Simulation summary

When the (010) surface of CaRhZn in Pnma (4.4 Å film) is calculated with HSE (remark: doubtful: it includes the strain energy of another functional's geometry), the surface energy is 0.79 J/m2.

When a slab cut parallel to the (010) plane of Ag₅Cu (~8 Å slab cut parallel to {11-20} of the hexagonal parent structure, with Cd occupying the outermost Ag sites) is calculated with GGA-PBEsol, the mean distance to the nearest neighbour is 2.681 Å, the height between the outermost atoms is 7.354 Å and the distance from a replaced site to the nearest atom of the rest of the film is 2.751 Å.

When In₄Sb₂Te₉ in C2/m, monoclinic is calculated with r2SCAN+rVV10, the density of states within about 0.4 eV of the Fermi level is 0.237 states/eV per atom.

We ran HISS on CsGdSe₂ in R-3m, rhombohedral and found that its net moment is 1.75 μB/atom.

When a substitutional silicon impurity at the gallium site (Si_{Ga}) (site 1 of 6) in Ga₂TeS in Cm, monoclinic (sublattice concentration 1/18) is calculated with r2SCAN+D3(BJ), the lattice constant a is 16.37 Å, the lattice constant b is 3.924 Å, the lattice constant c is 10.47 Å, the mean distance from the doped site to its 4 nearest neighbours is 2.245 Å and the change in volume per atom is -0.188 %.

We ran GGA-PBEsol on a two-dimensional crystal of Sn₂TeSe₆ and found that its calculated widest gap near the Fermi level is 0.562 eV and its calculated gap between filled and empty levels is 0.562 eV.

When a slab cut parallel to the (001) plane of NiPt (thickness ~8 Å, Co replacing the outermost Ni atoms) is calculated with HSE, the calculated band gap is 0.00 eV.

When a (100)-oriented surface of CaHOF in Pmn2₁, orthorhombic (10.6 Å thin film) is calculated with SevenNet-0 (machine-learned potential), the surface energy is 0.73 J/m2.

We ran GGA-PBEsol on a substitutional oxygen impurity at the carbon site (O_{C}) (site 1 of 2) in Nb₂VCN₂ in Pm, monoclinic (sublattice concentration 1/4) and found that its substitution energy is -4.10 eV.

We ran TM on Mg substituting for Li in a sheet of Li2PdI6 (1 in 8) and found that its work function is 5.39 eV.

When a neutral ruthenium self-interstitial (Ruᵢ) in SrCaRu₂Ge₂ in P4mm, tetragonal (24-atom supercell) is calculated with r²SCAN, the density of states within about 0.4 eV of the Fermi level is 0.462 states/eV per atom.

We ran r²SCAN on a substitutional bromine impurity at the tellurium site (Br_{Te}) (site 3 of 3) in a sheet of HfZr₂Se₃Te₃ (sublattice concentration 1/9) and found that its substitution energy is -0.91 eV.